Simulation summary

[r²SCAN+rVV10] one Ni atom on a free-standing 1H-WS2 monolayer with an S tetravacancy, two adjacent sites vacant in both the top and bottom faces, at the transition state for passing through (remark: the spin state depends on the k-mesh): m_Hirshfeld(Ni) = 0.06 μ_B, total spin moment M_tot = 0 μ_B